DFT results

Compound; System; Functional; Remark; Result
free-standing (001) slab of nonpolar orthorhombic (Pbcn) HfO₂ with 4 cation layers; clean slab, indexed to a 4.9 × 5.7 × 5.2 Å bulk cell; one-shot HSE06 on r2SCAN+rVV10 orbitals and geometries; not checked against measurements; "surface energy (mean of both faces) 1.6 J/m²; energy relative to the bulk monoclinic (P21/c) phase 780.5 meV per cation; energy of the crystal that it was cut from relative to the bulk monoclinic (P21/c) phase 65.4 meV per cation"
Si-terminated PtSi(011) with one Si atom in the surface plane replaced by P; indices refer to a cell with b < a < c; rev-vdW-DF2; -; "height of P above the clean surface's top atoms 0.02 Å; displacement of P from the lattice site 0.04 Å; distance from P to the nearest Pt 2.46 Å; distance from P to the nearest Si 2.75 Å; Bader charge of P 0.06 e; largest displacement of a host atom 0.05 Å"